Simulation summary

Formula & Symmetry & System & Theory & Calculated minimum direct energy gap [eV] \\
\hline
Zn4Sn2SiGeO12 & R3 & at 5 GPa & HSE06@PBE & 3.549 \\